Calculated properties

Formula & System & Method & Remark & Result \\
\hline
SiO$_{2}$(101) (α-cristobalite, 4.9 single silanols/nm²) & band of the Si-O stretch of OH bonded to Si (mixed with the motion of the slab's own bonds; one mode per cell) at the reacting site before the step O-HfCl3* + H2O → O-HfCl2(OH)* + HCl (earlier: HfCl4 binds at O-H and loses Cl as HCl), 1.6 nm² supercell & r2SCAN+rVV10 & - & ⟨d⟩ of the stretching bonds 1.634 Å; bond-parallel Cartesian force constant k$_{∥}$ between the two bonded atoms 25.3 eV/Å²; relative contribution of the named vibration to the band 56 % \\
dimerized Si(100) slab (2×1 reconstruction, one terminal H per dimer atom) & band of the C-C stretch of CH bonded to two C and Ru (the higher in wavenumber of 2 such; 2 modes per cell) at the reacting site after the step Si-H* + RuCp2 → Si-Ru(C5H5)* + CpH, 1.2 nm² supercell & rev-vdW-DF2 & the product may have lower forms & ⟨d⟩ of the stretching bonds 1.437 Å \\
hydroxylated α-Al$_{2}$O$_{3}$(0001) surface with 15.3 bridging OH groups per nm² & band of the Si-O stretch of O bonded to two Al and Si (one mode per cell) at the reacting site after the step O-H* + SiCl4 → O-SiCl3* + HCl, 1.4 nm² supercell & rev-vdW-DF2 & the product may have lower forms & ⟨d⟩ of the stretching bonds 1.594 Å \\
hydroxylated cubic bixbyite In$_{2}$O$_{3}$(111) at a bridging OH coverage of 3.4 per nm² & band of the antisymmetric C-H stretch of CH3 bonded to Si (6 modes per cell) at the reacting site after the step O-H* + SiMe3(NMe2) → O-SiMe3* + HNMe2, 1.8 nm² supercell & PBEsol & the product may have lower forms & ⟨d⟩ of the stretching bonds 1.105 Å \\
zinc-blende ZnS(110), with one H2S for each top Zn, a third of them split into SH and H & band of the S-H stretch of SH bonded to Zn (mixed with the S-H stretch of SH2 bonded to Zn; the higher in wavenumber of 2 such; one mode per cell), 1.2 nm² cell & r2SCAN+rVV10 & - & ⟨d⟩ of the stretching bonds 1.345 Å; bond-parallel Cartesian force constant k$_{∥}$ between the two bonded atoms 24.9 eV/Å²; relative contribution of the named vibration to the band 74 % \\
bare Ru(0001) & band of the antisymmetric N-H stretch of NH2 bonded to N and Ru (one mode per cell) at the reacting site after the step N2H4 → NHNH2* + H* (N2H4 dissociates at a bond to H), 1.0 nm² cell & rev-vdW-DF2 & the product may have lower forms & ⟨d⟩ of the stretching bonds 1.031 Å \\
β-Si$_{3}$N$_{4}$(0001) with 6.0 NH$_{2}$/nm² and 6.0 NH/nm² & band of the antisymmetric N-H stretch of weakly hydrogen-bonded NH2 bonded to Si (the higher in wavenumber of 2 such; one mode per cell) at the reacting site after the step Mo(CO)6 → Mo(CO)5* + CO, 1.5 nm² supercell & r2SCAN+rVV10 & the product may have lower forms & ⟨d⟩ of the stretching bonds 1.009 Å; bond-parallel Cartesian force constant k$_{∥}$ between the two bonded atoms 42.8 eV/Å²; hydrogen-bond length from H to N or O 2.35 Å \\
hydroxylated m-HfO$_{2}$(001) (7.6 μ-OH per nm²) & band of the O-H stretch of hydrogen-bonded OH bonded to two Hf (3 modes per cell) at the reacting site before the step O-H* + HfCl4 → O-HfCl3* + HCl, 1.1 nm² supercell & PBEsol & - & ⟨d⟩ of the stretching bonds 1.002 Å \\
(10$\bar{1}$0) face of AlN whose topmost Al atoms each carry one NH$_{2}$ and whose topmost N atoms each carry one H & band of the antisymmetric Al-N stretch of NH bonded to three Al (mixed with the skeletal bend at NH bonded to three Al; one mode per cell) at the reacting site after the step N-H* + Hf(NEtMe)4 → N-Hf(NEtMe)3* + HNEtMe, 0.9 nm² supercell & r2SCAN+rVV10 & the product may have lower forms & ⟨d⟩ of the stretching bonds 1.885 Å \\